DFT results

formula & case & method & remark & ¹⁷O QCC (C_Q) [MHz] \\
\hline
In-Ga-O in the amorphous phase (In:Ga at. ratio 3:1) & O atom (bonded to 3 In and 1 Ga; 2.90 Å from the defect) at an O vacancy (charge +2; the missing O was bonded to 3 In and 1 Ga; nearest metals In at 1.9 Å, In at 2.2 Å, Ga at 2.4 Å, In at 2.6 Å and In at 3.3 Å) & HSE06 on r2SCAN geometries & such values missed their lab check; a learned potential made the glass; the sign means little, as η is near 1 & -1.87 \\
amorphous In-Ga-Zn oxide (In:Ga:Zn = 10:1:1) & O atom (bonded to 4 In; to 3 In and 1 Ga without the defect; 3.35 Å from the defect) at an O vacancy (charge 0; the missing O was bonded to 3 In and 1 Ga; nearest metals Ga at 1.5 Å, In at 2.2 Å, In at 2.2 Å, In at 2.8 Å and In at 3.6 Å) & LAK on r2SCAN geometries & such values missed their lab check; a learned potential made the glass; the structure isn't a minimum in HSE06; includes a lasting rearrangement of the glass & 2.15 \\